Simulation summary

| crystal | space group | method | hyperbolic bandwidth [eV] | C*ab | lightness L* | redness (a*) | colour coordinate b* | minimum ħω_p over polarizations [eV] |
|---|---|---|---|---|---|---|---|---|
| TiPdGe | P-62m | r²SCAN | 0.00 | 4 | 76 | -3 | 2 | 1.31 |
| Hf2CuGa3 | Cm | r²SCAN | 0.00 | 3 | 74 | 2 | -2 | 3.06 |
| Zr4TaC4 | I4/m | r2SCAN+rVV10 | 0.00 | 6 | 73 | 0.00 | 6 | 3.56 |
| TiTa6Mo5 | Cmmm | r2SCAN+rVV10 | 0.00 | 3 | 76 | 3 | 0.0 | 4.96 |
| TmCu2Ge2 | I4/mmm | r²SCAN | 0.00 | 4 | 75 | 4 | 1 | 4.27 |
| Hf3Co2Si3 | Cmcm | r²SCAN | 0.00 | 3 | 74.2 | 1 | 3 | 2.19 |
| Y3CuO | Cmcm | r²SCAN | 0.00 | 16 | 77 | -1 | 16 | 1.71 |
| Ho5Tl4 | P6_3/mcm | r²SCAN | 0.00 | 11 | 77 | 3 | 10 | 1.81 |
| Fe2Ni3 | I4/mmm | r²SCAN | 0.00 | 5 | 84 | -4 | 3 | 6.03 |
| TaCuAl | Amm2 | r²SCAN | 0.00 | 5 | 79 | 0.00 | 5 | 2.03 |
| Sc6RhTe2 | P-62m | r²SCAN | 0.00 | 10 | 72 | 7 | 7 | 1.48 |
| Ca3ZnAl | Cmcm | r²SCAN | 0.00 | 4 | 84 | 2 | 4 | 2.69 |
| Sr2Rh12Si7 | P-6 | r²SCAN | 0.00 | 2 | 79 | 0.00 | 2 | 1.74 |
| ZrTaSb | I4/mmm | r²SCAN | 0.00 | 4 | 78 | 1 | 4 | 2.51 |
| Zr2Mo2C3 | C2/m | r²SCAN | 0.00 | 5 | 76.8 | -1 | 5 | 3.61 |
| ZrHg | P4/mmm | r²SCAN | 0.00 | 3 | 70 | 1 | -3 | 4.13 |